amorphous Al2O3 with 7.2 OH per nm², reaction [C8H17O3P]H* + MoO2Cl2 → [C8H17O3P]MoO2Cl* + HCl at a full inhibitor layer of octylphosphonic acid (bound by OctPO3H2 → OctPO3H2*; 4.5 per nm²), less one molecule per cell,, 1.11 nm² cell, gas at 10 Pa; transition-state theory on optB88-vdW//r2SCAN+rVV10 (remark: not checked against measurements; a chelated product may be lower; from a constrained structure, not a true saddle; one patch of a glass that a learned potential made; the products lie above the transition state; the reference layer relaxed to a lower form; the slab has a lower form; with estimated vibrations); log10 of net reaction events per site per second at 250 °C, disregarding competing reactions: 0.5; log10 of net reaction events per site per second at 400 °C, disregarding competing reactions: 0.8; log10 of net reaction events per site per second at 550 °C, disregarding competing reactions: 0.9
amorphous SiO2 surface bearing 4.1 OH groups per nm², reaction O-H* + HfCl4 → O-HfCl3* + HCl at a full inhibitor layer of (tert-butyl)(dimethylamino)dimethylsilane (bound by SiMe2(tBu)(NMe2) + H* → SiC6H15* + C2H7N; 2.1 per nm²), less one molecule per cell,, 1.45 nm² slab cell, gas phase at 10 Pa; transition-state theory on r2SCAN+rVV10 (remark: not checked against measurements; one patch of a glass that a learned potential made; the slab has a lower form; with estimated vibrations); log10 of net reaction events per site per second at 150 °C, disregarding competing reactions: 4.2; log10 of net reaction events per site per second at 250 °C, disregarding competing reactions: 4.1; log10 of net reaction events per site per second at 350 °C, disregarding competing reactions: 3.8
amorphous HfO2 surface bearing 6.7 OH groups per nm², reaction MoO2Cl2 → MoO2Cl* + Cl* at a full inhibitor layer of bis(dimethylamino)dimethylsilane (bound by SiMe2(NMe2)2 + H* → SiC4H12N* + C2H7N; 1.7 per nm²), less one molecule per cell,, 1.19 nm² slab cell, gas phase at 10 Pa; transition-state theory on HSE06-D3(BJ)//r2SCAN+rVV10 (remark: not checked against measurements; from a constrained structure, not a true saddle; in the adsorbed product the ligand only bridges to the surface; no saddle was found; one patch of a glass that a learned potential made; the product can fall back, so it assumes a further step that takes 1 s; with estimated vibrations); log10 of net reaction events per site per second at 250 °C, disregarding competing reactions: -0.5; log10 of net reaction events per site per second at 400 °C, disregarding competing reactions: -2.7; log10 of net reaction events per site per second at 550 °C, disregarding competing reactions: -4.7
bare TiN(100) slab, reaction [C6H5S]* + MoCl5 → Cl* + [C6H5S]MoCl4* at a full inhibitor layer of benzenethiol (bound by PhSH → C6H5S* + ½ H2; 2.8 per nm²), 1.78 nm² slab cell, gas phase at 10 Pa; transition-state theory on r2SCAN+rVV10 (remark: not checked against measurements; from a constrained structure, not a true saddle; in the adsorbed product the ligand only bridges to the surface; no saddle was found; the product can fall back, so it assumes a further step that takes 1 s; with estimated vibrations); log10 of net reaction events per site per second at 250 °C, disregarding competing reactions: -1.3; log10 of net reaction events per site per second at 400 °C, disregarding competing reactions: -0.9; log10 of net reaction events per site per second at 550 °C, disregarding competing reactions: -0.6
clean (0001) surface of ruthenium, reaction Ru(tmm)(CO)3 → Ru(tmm)(CO)2* + CO* (Ru(tmm)(CO)3 = tricarbonyl(trimethylenemethane)ruthenium) at a full inhibitor layer of FC6H4NH2 (bound by FC6H4NH2 → C6H5NF* + ½ H2; 2.5 per nm²), 1.57 nm² slab cell, gas phase at 10 Pa; transition-state theory on optB88-vdW//r2SCAN+rVV10 (remark: not checked against measurements; from a constrained structure, not a true saddle; the inhibitors move aside, over an unknown barrier; the top may be a constrained point on the way into the layer; with estimated vibrations); log10 of net reaction events per site per second at 150 °C, disregarding competing reactions: -12.0; log10 of net reaction events per site per second at 250 °C, disregarding competing reactions: -10.1; log10 of net reaction events per site per second at 350 °C, disregarding competing reactions: -8.7
amorphous Si3N4 with 4.3 NH2 and 4.3 NH per nm², carrying the product of N-H* + Ru(dmpd)2 → N-Ru(dmpd)* + Hdmpd, reaction Ru(dmpd)* + H2 → RuH(dmpd)* + H* (with that H on an atom that held the fragment), 1.16 nm² slab cell, gas phase at 10 Pa; transition-state theory on optB88-vdW//r2SCAN+rVV10 (remark: not checked against measurements; its edge-sharing tetrahedra may be unusually reactive; one patch of a glass that a learned potential made; the precursor's own reaction is doubtful; the product can fall back, so it assumes a further step that takes 1 s; the slab has a lower form); log10 of net reaction events per site per second at 150 °C, disregarding competing reactions: -10.2; log10 of net reaction events per site per second at 250 °C, disregarding competing reactions: -10.3; log10 of net reaction events per site per second at 350 °C, disregarding competing reactions: -10.4; log10 of net reaction events per site per second at 450 °C, disregarding competing reactions: -10.5
model of the native oxide film on cobalt, wurtzite CoO(0001) with bridging OH at a surface density of 5.7 nm⁻², reaction MoO2Cl2 → MoO2Cl* + Cl* at a full inhibitor layer of aniline (bound by aniline + OH* → C6H6N* + H2O; 3.6 per nm²), less one molecule per cell,, 1.40 nm² slab cell, gas phase at 10 Pa; transition-state theory on optB88-vdW//r2SCAN+rVV10 (remark: not checked against measurements; from a constrained structure, not a true saddle; its electronic state is in doubt; other bonds change too; the constraint may raise the top; this method nearly closes the oxide's gap; with estimated vibrations); log10 of net reaction events per site per second at 250 °C, disregarding competing reactions: 4.2; log10 of net reaction events per site per second at 400 °C, disregarding competing reactions: 4.2; log10 of net reaction events per site per second at 550 °C, disregarding competing reactions: 4.1
clean (111) surface of copper, reaction Ru(EtCp)2 → Ru(EtCp)* + EtCp* (Ru(EtCp)2 = bis(ethylcyclopentadienyl)ruthenium) at a full inhibitor layer of imidazole (bound by imidazole → C3H3N2* + ½ H2; 6.1 per nm²), 1.48 nm² slab cell, gas phase at 10 Pa; transition-state theory on optB88-vdW//r2SCAN+rVV10 (remark: not checked against measurements; a surface atom is drawn up, over an unknown barrier; from a constrained structure, not a true saddle; the final products' energy is unknown; with estimated vibrations); log10 of net reaction events per site per second at 150 °C, disregarding competing reactions: -40.6; log10 of net reaction events per site per second at 250 °C, disregarding competing reactions: -33.0; log10 of net reaction events per site per second at 350 °C, disregarding competing reactions: -27.7
clean (110) surface of tungsten, reaction AlEt3 → C6H14Al* + H* (by C-H scission; AlEt3 = triethylaluminium) at a full inhibitor layer of aniline (bound by aniline → C6H6N* + ½ H2; 2.7 per nm²), 1.48 nm² slab cell, gas phase at 10 Pa; transition-state theory on optB88-vdW//r2SCAN+rVV10 (remark: not checked against measurements; an unconfirmed saddle; assumes that the H is carried off; the inhibitors move aside, over an unknown barrier; with estimated vibrations); log10 of net reaction events per site per second at 150 °C, disregarding competing reactions: -7.6; log10 of net reaction events per site per second at 250 °C, disregarding competing reactions: -6.1; log10 of net reaction events per site per second at 350 °C, disregarding competing reactions: -5.6
clean C54-TiSi2(001) surface, reaction Ru(acac)3 → C15H20O6Ru* + H* (by C-H scission; Ru(acac)3 = tris(acetylacetonato)ruthenium), 1.57 nm² slab cell, gas phase at 10 Pa; transition-state theory on r2SCAN+rVV10 (remark: this method missed its lab check on sticking probabilities; assumes that the H is carried off; crowded by its periodic images; other bonds change too; the adsorbed molecule has a nearly broken bond; the slab has a lower form); log10 of net reaction events per site per second at 150 °C, disregarding competing reactions: 1.5; log10 of net reaction events per site per second at 250 °C, disregarding competing reactions: 3.5; log10 of net reaction events per site per second at 350 °C, disregarding competing reactions: 4.0; log10 of net reaction events per site per second at 450 °C, disregarding competing reactions: 4.0
clean (110) surface of molybdenum, reaction MoO2Cl2 → MoO2Cl* + Cl* at a full inhibitor layer of benzenethiol (bound by PhSH → C6H5S* + ½ H2; 2.0 per nm²), less one molecule per cell,, 1.54 nm² slab cell, gas phase at 10 Pa; transition-state theory on rev-vdW-DF2//r2SCAN+rVV10 (remark: not checked against measurements; an upper limit; with estimated vibrations); log10 of net reaction events per site per second at 250 °C, disregarding competing reactions: 4.2; log10 of net reaction events per site per second at 400 °C, disregarding competing reactions: 4.2; log10 of net reaction events per site per second at 550 °C, disregarding competing reactions: 4.1
clean (010) surface of orthorhombic NiSi (Pnma, b < a and b < c), reaction [C4H9S]* + Hf(NMe2)4 → NMe2* + [C4H9S]Hf(NMe2)3 (Hf(NMe2)4 = tetrakis(dimethylamido)hafnium) at a full inhibitor layer of butanethiol (bound by BuSH → C4H9S* + H*; 4.4 per nm²), less one molecule per cell,, 1.13 nm² slab cell, gas phase at 10 Pa; transition-state theory on rev-vdW-DF2//r2SCAN+rVV10 (remark: not checked against measurements; crowded by its periodic images; from a constrained structure, not a true saddle; other bonds change too; the reference layer relaxed to a lower form; the slab has a lower form; with estimated vibrations); log10 of net reaction events per site per second at 150 °C, disregarding competing reactions: -28.6; log10 of net reaction events per site per second at 250 °C, disregarding competing reactions: -24.5; log10 of net reaction events per site per second at 350 °C, disregarding competing reactions: -21.6
clean (111) surface of platinum, reaction Ru(acac)3 → Ru(acac)2* + acac* (Ru(acac)3 = tris(acetylacetonato)ruthenium), 1.67 nm² slab cell, gas phase at 10 Pa; transition-state theory on r2SCAN+rVV10 (remark: this method missed its lab check on sticking probabilities; a higher saddle may lie on the way; a structure isn't fully relaxed; its electronic state is in doubt; the adsorbed molecule has a nearly broken bond; the product can fall back, so it assumes a further step that takes 1 s; the saddle may be that of another motion); log10 of net reaction events per site per second at 150 °C, disregarding competing reactions: -2.1; log10 of net reaction events per site per second at 250 °C, disregarding competing reactions: -1.7; log10 of net reaction events per site per second at 350 °C, disregarding competing reactions: -1.4; log10 of net reaction events per site per second at 450 °C, disregarding competing reactions: -1.2
amorphous RuO2 film on Ru(0001) bearing 3.8 OH/nm² (model of the native oxide on Ru), reaction [C2H3O2]* + Ru(EtCp)2 → EtCp* + [C2H3O2]Ru(EtCp)* (Ru(EtCp)2 = bis(ethylcyclopentadienyl)ruthenium) at a full inhibitor layer of acetic acid (bound by AcOH + OH* → C2H3O2* + H2O; 3.8 per nm²), less one molecule per cell,, 1.57 nm² slab cell, gas phase at 10 Pa; transition-state theory on rev-vdW-DF2//r2SCAN+rVV10 (remark: not checked against measurements; a product has no bond to the surface, and might desorb; from a constrained structure, not a true saddle; its electronic state is in doubt; one patch of a glass that a learned potential made; the product can fall back, so it assumes a further step that takes 1 s; the reference layer relaxed to a lower form; with estimated vibrations); log10 of net reaction events per site per second at 150 °C, disregarding competing reactions: -37.7; log10 of net reaction events per site per second at 250 °C, disregarding competing reactions: -33.3; log10 of net reaction events per site per second at 350 °C, disregarding competing reactions: -30.3
monoclinic ZrO2(-111), hydroxylated (4.5 bridging OH per nm²), reaction Ru(C6H6)(chd) → Ru(C6H6)* + chd (Ru(C6H6)(chd) = (benzene)(1,3-cyclohexadiene)ruthenium), 1.33 nm² slab cell, gas phase at 10 Pa; transition-state theory on optB88-vdW//r2SCAN+rVV10 (remark: r2SCAN+rVV10 missed its lab check on sticking probabilities; a lower path may exist); log10 of net reaction events per site per second at 150 °C, disregarding competing reactions: -13.6; log10 of net reaction events per site per second at 250 °C, disregarding competing reactions: -11.2; log10 of net reaction events per site per second at 350 °C, disregarding competing reactions: -9.6; log10 of net reaction events per site per second at 450 °C, disregarding competing reactions: -8.4